Formula & Symmetry & Functional & Remark & Result \\
\hline
Mg$_{3}$Ti$_{4}$(PO$_{4}$)$_{6}$ & P$\bar{1}$, no. 2 & r2SCAN+U shifted to the HSE06 gap & - & refractive index n at 41° from [100] (λ = 589 nm) 1.73; refractive index at 589 nm in a direction 29° from the b axis 1.76; principal index of refraction at λ = 589 nm with vibration direction 21° from c 1.81 \\
Zr6Ru7Al16 & Fm-3m & r2SCAN & - & volume dependence of the magnetic moment, ∂ln m/∂ln V 0.53; bulk modulus under hydrostatic loading 157 GPa \\
V$_{3}$As$_{2}$ & C2/m, no. 12 & r2SCAN & - & shortest V–As bond length 2.47 Å \\
VCr$_{2}$Ga & Ama2, no. 40 & r2SCAN & - & ρλ product along the least favorable axis 27.5 ×10⁻¹⁶ Ω m²; current spin polarization 26 % \\
YIr$_{2}$GaSi & P4/nmm, no. 129 & r2SCAN & - & volume per atom 17.1 Å³ per atom \\
FrHgCl2 & I4mm & r2SCAN+SOC & - & SOC-induced valence-band spin splitting 74 meV; conduction-electron spin splitting 41 meV; spin-splitting parameter α of the conduction band 0.31 eV Å \\
BaFeF$_{6}$ & R$\bar{3}$m, no. 166 & r2SCAN+U & - & spectral width of the hyperbolic regime 0.19 eV; mean ε2 over 800–2500 nm (interband only, no Drude term) 0.02 \\
SrAg3Ge & I4mm & r2SCAN & - & ε″ (interband, 3 eV) 9.3; ε″ (interband, 5 eV) 4.2 \\
TlWF$_{6}$ & P$\bar{1}$, no. 2 & r2SCAN+U & - & density of states effective mass for electrons 10 mₑ; conduction band effective density of states N$_{c}$ at 300 K 8.1e+20 cm^-3; splitting between the lowest CB and the next like-spin CB 0.01 eV; ΔE from CBM to opposite-spin CBM 0.46 eV; hole effective mass 12 mₑ; hole DOS mass m$_{dh}$ 8.4 mₑ \\
CoPt$_{3}$ & R$\bar{3}$m, no. 166 & r2SCAN & - & volume-normalised absorption cross-section of a small spherical particle in water over 400–700 nm 12 μm²/μm³; volume-normalised absorption cross-section of a small spherical particle in water over 700–1350 nm 2.5 μm²/μm³ \\
ordered Pd$_{3}$Ga$_{0.5}$Al$_{0.5}$ & Cmmm, no. 65 & r2SCAN & - & average Bader charge of Pd -0.44 e; average Bader charge of Ga 0.72 e; average Bader charge of Al 1.92 e \\
Sc$_{5}$Pt$_{2}$Au & Pbam, no. 55 & r2SCAN & - & ε″ (interband, 3 eV) 9.1; ε″ (interband, 5 eV) 7.8 \\
Sr$_{2}$CuPtO$_{6}$ & P2$_{1}$/c, no. 14 & r2SCAN+U & - & shortest Cu–O bond length 1.94 Å; shortest Pt–O bond length 1.95 Å; shortest Sr–O bond length 2.47 Å \\
AlI$_{2}$Cl & Cm, no. 8 & r2SCAN+rVV10 & - & effective mass of electrons along the crystallographic b axis 0.18 mₑ; m$_{e}$* at 4° from c 3.6 mₑ; conduction-band effective mass 4° off the bc-plane normal 8.8 mₑ \\
In$_{3}$SbTe$_{2}$ & Immm, no. 71 & r2SCAN+rVV10 & - & average Bader charge of In 0.64 e; average Bader charge of Sb -0.53 e; average Bader charge of Te -0.69 e \\
BaCaFeF$_{7}$ & P2/c, no. 13 & r2SCAN+U shifted to the HSE06 gap & - & refractive index n at 26° from [100] (λ = 589 nm) 1.54; index of refraction for b-polarized light (589 nm) 1.54; principal index of refraction at λ = 589 nm with vibration direction 12° from c 1.56 \\
UNpSbN$_{2}$ & I4mm, no. 107 & r2SCAN & - & average Bader volume of U 18.6 Å³; average Bader volume of Np 18.9 Å³; average Bader volume of Sb 34.2 Å³; average Bader volume of N 11.8 Å³ \\
ScZrSi & P$\bar{6}$2m, no. 189 & r2SCAN & metallic, and in good metals electrons carry most of the heat & Pugh's ductility index (B/G) 1.63; longitudinal sound velocity v$_{L}$ 6.57 km s⁻¹; transverse acoustic velocity 3.81 km s⁻¹; average sound velocity 4.23 km s⁻¹; Debye temperature (Θ$_{D}$) 467 K; minimum lattice thermal conductivity 1.1 W/m-K \\
Sr$_{2}$LaIrO$_{6}$ & R$\bar{3}$, no. 148 & r2SCAN & - & plasma energy 0.65 eV; RMS Fermi velocity 1.20 ×10⁵ m/s; ρ$_{0λ}$ product 158 ×10⁻¹⁶ Ω m²; minimum plasma frequency 0.59 eV; max. plasma freq. 0.75 eV; product of bulk resistivity and mean free path (ρ$_{0λ}$) along the optimal axis 121 ×10⁻¹⁶ Ω m² \\
C$_{13}$H$_{16}$F$_{3}$NO & P$\bar{1}$, no. 2 & r2SCAN+rVV10 & - & Pugh's ductility index (B/G) 2.94; longitudinal sound velocity v$_{L}$ 3.16 km s⁻¹; transverse acoustic velocity 1.53 km s⁻¹; average sound velocity 1.72 km s⁻¹; Debye temperature (Θ$_{D}$) 244 K; minimum lattice thermal conductivity 0.79 W/m-K \\
ordered CaMg$_{0.5}$Zn$_{1.5}$Au$_{2}$ & P$\bar{4}$m2, no. 115 & r2SCAN & - & spectral width of the hyperbolic regime 0.00 eV; mean ε2 over 800–2500 nm (interband only, no Drude term) 53 \\
Sc$_{3}$Ir$_{4}$In & R$\bar{3}$m, no. 166 & r2SCAN & - & number of 5p electrons per indium atom in filled states 2.4; indium 5p band centre (filled states only, Fermi level at zero) -3.98 eV \\
C$_{10}$H$_{11}$Cl$_{2}$N$_{3}$Pd & P$\bar{1}$, no. 2 & r2SCAN+rVV10 & - & average Bader charge of Pd 0.66 e; average Bader charge of C 0.34 e; average Bader charge of N -1.31 e; average Bader charge of H 0.10 e; average Bader charge of Cl -0.62 e \\
Y$_{3}$Ni$_{2}$B$_{2}$N$_{3}$ & I4/mmm, no. 139 & r2SCAN & - & number of 4d electrons per yttrium atom in filled states 1.6; yttrium 4d band centre (filled states only, Fermi level at zero) -3.63 eV; number of 3d electrons per nickel atom in filled states 8.7; nickel 3d band centre (filled states only, Fermi level at zero) -2.54 eV; number of 2p electrons per boron atom in filled states 2.3; boron 2p band centre (filled states only, Fermi level at zero) -4.63 eV \\